Calculated properties

formula & symmetry & theory & shear modulus [GPa] & Young's modulus [GPa] \\
\hline
Pb$_3$CaOSe$_3$ & #123 & r²SCAN+rVV10 & 32 & 81 \\
MoTiCrO$_6$ & #14 & r²SCAN+U & 104 & 270 \\
Ba3Fe4Zn2As4P2 & I4/mmm & r²SCAN & 36 & 91 \\
CuLiP$_2$N$_4$ & #82 & r²SCAN & 113 & 282 \\
AlZn$_2$CuNi$_3$Ta & #129 & r²SCAN & 61 & 165 \\
ZrCr$_2$O$_4$ & #88 & r²SCAN+U & 85 & 223 \\
Fe$_2$CuTlSe$_2$S$_2$ & #37 & r²SCAN & 10 & 26 \\
FeTi$_5$Sb$_3$ & #193 & r²SCAN & 59 & 151 \\
RuSr$_2$O$_5$ & #62 & r²SCAN & 50 & 129 \\
Li4Ni3Pd3Nb2O16 & P1 & r²SCAN+U & 54 & 140 \\
RbRaAs & F-43m & r²SCAN & 9 & 25 \\
Heusler Co$_2$MnTi & #225 & r²SCAN & 97 & 243 \\
NbTiN$_2$ & #166 & r²SCAN & 167.6 & 426 \\
SbAsTe$_2$Se & #12 & r²SCAN+rVV10 & 19 & 46 \\
GaInGe$_2$Te & #160 & r²SCAN+rVV10 & 19 & 48 \\
CuCdO2 & C2/m & r²SCAN+U & 45 & 120 \\
ThZnO$_3$ & #62 & r²SCAN & 63 & 168 \\
AlBe$_8$Fe$_8$Si$_7$ & #107 & r²SCAN & 144 & 352 \\
Sn$_2$Fe$_4$NbTi & #123 & r²SCAN & 80 & 202 \\
Li$_3$WO$_5$H & #2 & r²SCAN & 44 & 107 \\
Nb$_2$CaO$_4$ & #57 & r²SCAN & 74 & 193 \\
MgMn7 & Im-3m & r²SCAN & 53 & 128 \\
CaC$_2$ & #3 & r²SCAN & 20 & 52 \\
Co$_2$NdCa & #160 & r²SCAN & 18 & 47 \\